Calculated properties

Q: What does PW91 give for CoAg2Al (#156)?
A: The density of states N(E) averaged over approximately EF ± 0.2 eV is 0.625 states/eV per atom, the mean Fermi velocity ⟨vF⟩ is 4.026 10⁵ m/s and the spin polarisation of the electronic states near the Fermi level is -36.04 %.

Task: estimate the GGA-PBEsol result for Cu2AuIn2 (#156) ((10-10) plane strained biaxially by +2%).
Answer: density of states N(E) averaged over approximately EF ± 0.2 eV 0.253 states/eV per atom, strain energy per atom 6.586 meV/atom and mean in-plane stress σ∥ (positive = tensile) 3.049 GPa